DFT results

At the PBE+D3(BJ) level, a 2D sheet of trigonal WSSe (No. 156) (thickness of 2 layers) (remark: doubtful) shows an electron affinity χ of 4.62 eV.
At the DFT (PBE) level, CaZn3Cu2 (Cmmm) shows a calculated bandgap energy of 0.00 eV.